When Ta(NH)I* dissociation into TaI* + NH* on the nitrogen-terminated (10-11) surface of ε-TaN is calculated with rev-vdW-DF2 (remark: the saddle has no imaginary mode on a rigid slab), the Ta-N distance in the transition state (breaking bond) is 3.21 Å, the net Bader charge on the adsorbate in the transition state is -0.35 e and the zero-point correction to the forward barrier is -0.02 eV.